Calculated properties

When an O atom (bonded to 2 In and 1 Zn; 2.85 Å from the defect) at interstitial H (charge -1; as a hydroxyl; nearest metals Zn at 2.6 Å, Zn at 2.7 Å, Zn at 2.8 Å, In at 2.9 Å and In at 3.3 Å) in a-InGaZnO4 cooled at a rate of 270 × 10¹² K/s is calculated with LAK on r2SCAN geometries (remark: such values missed their lab check; a learned potential made the glass; metals trap two of the electrons, and in HSE06 such forms are almost never as stable as charge +1; includes a lasting rearrangement of the glass), the NQCC C_Q for ¹⁷O is 3.88 MHz.